Calculated properties

compound & space group & system & method & remark & result & measured \\
\hline
Hf$_{3}$Lu$_{4}$Se$_{12}$ & C2/m & - & r²SCAN+D4 & - & atomic volume 26.3 A^3/atom & - \\
Sn$_{4}$Y$_{18}$Rb$_{3}$Se$_{17}$ & C2/m & - & DFT-PBEsol & - & atomic volume 26.0 A^3/atom & - \\
Sc$_{4}$Pt$_{3}$PdO$_{14}$ & R$\bar{3}$m & temperature: 1600 & PET-MAD & - & thermal expansion anisotropy (α$_{max}$ − α$_{min}$ along the cell axes) from 300 K to 1600 K in MD with a universal potential 1.3 10⁻⁶/K & - \\
W$_{3}$Bi$_{2}$O$_{12}$ & P6$_{3}$ & - & r²SCAN+U+rVV10 & - & incompressibility 66 GPa & - \\
Ca$_{2}$C$_{3}$H$_{3}$IBr$_{3}$ & P$\bar{3}$ & - & DFT-r2SCAN & - & atomic volume 21.8 A^3/atom & - \\
TaNbC2 & P63/mmc & (20-21) surface & DFT-r2SCAN & - & γ$_{surf}$ 2.46 J m⁻² & - \\
Mg4Ti3O10 & C2 & - & DFT-r2SCAN & - & atomic volume 11.0 A^3/atom & - \\
BeOs$_{2}$Si$_{2}$ & I4/mmm & - & DFT-PBEsol & - & shear modulus G 149 GPa; modulus of elasticity 373 GPa & - \\
3C-SiC & F-43m & (110) surface & DFT-r2SCAN & - & γ$_{surf}$ 3.19 J m⁻² & SiC (phase not stated): mean surface energy = 2.8 J/m² (ceramic) \\
A-type Y2O3 & P-3m1 & - & DFT-r2SCAN & - & energy gain upon hole self-trapping 0.33 eV; single-particle level of the hole polaron measured from the VBM 1.32 eV & - \\
MgTe6O13 & R-3 & - & DFT-r2SCAN & - & calculated density 5.76 g/cm3; formation energy ΔE$_{cp}$ relative to the most competing phases 1 meV atom⁻¹; cohesive energy per atom 3.89 eV atom⁻¹ & - \\
GdGe39AsSe32S7 & P1, #1 & element: Gd & a learned potential, harmonic, on a structure that the potential relaxed and DFT didn't & - & lowest zone-center optical phonon frequency (MLIP, imaginary shown as negative) 36 cm-1; maximum phonon frequency at Γ from a machine-learned interatomic potential (no NAC) 249 cm-1; maximum phonon frequency (machine-learning potential) 296 cm-1 & - \\
Cr$_{3}$MgN$_{4}$ & P2$_{1}$/m & - & DFT-r2SCAN & - & incompressibility 246 GPa & - \\
FeMg$_{2}$Li$_{3}$O$_{6}$ & C2/m & - & r²SCAN+U & - & enthalpy of formation -2.23 eV atom⁻¹ & - \\
MoSeBr & F-43m & - & DFT-HSE06 & - & computed direct gap E$_{g}$^dir 1.72 eV; computed band gap with SOC 1.64 eV & - \\
ZnCu$_{2}$SiTeSe$_{3}$ & Cm & - & DFT-HSE06 & - & computed direct gap E$_{g}$^dir 1.34 eV & - \\
Sn$_{2}$Ti$_{2}$Ga$_{2}$O$_{9}$ & Pbam & - & DFT-HSE06 & - & computed direct gap E$_{g}$^dir 2.27 eV; computed band gap with SOC 2.16 eV & - \\
Hf$_{2}$N$_{2}$Te & P4$_{2}$/nmc & - & DFT-HSE06 & - & computed energy band gap 1.99 eV & - \\
Cd$_{10}$P$_{2}$O$_{4}$S$_{9}$F$_{4}$ & I$\bar{4}$ & - & r²SCAN+rVV10 & - & shear modulus G 13 GPa; modulus of elasticity 37 GPa & - \\
AlCd$_{2}$Pt$_{5}$Si$_{7}$ & Cmm2 & - & DFT-r2SCAN & - & calculated density 9.41 g/cm3; formation energy ΔE$_{cp}$ relative to the most competing phases 42 meV atom⁻¹; cohesive energy per atom 4.95 eV atom⁻¹; DOS at E$_{F}$ 0.25 per eV per atom & - \\
Bi$_{2}$SrO$_{4}$ & C2/m & - & DFT-HSE06 & - & computed energy band gap 3.99 eV & - \\
Hf$_{4}$Ba$_{6}$O$_{13}$(001) & P4/mmm & - & DFT-r2SCAN & - & γ$_{surf}$ 0.52 J m⁻² & - \\
CuAl2Si4O12 & P-1 & - & r²SCAN+U+rVV10 & the magnetic order is undecided & magnetic moment per atom 0.05 Bohr magnetons per atom & - \\
MgTe2O5 & P42/nbc & - & DFT-HSE06 & - & computed direct gap E$_{g}$^dir 4.61 eV & - \\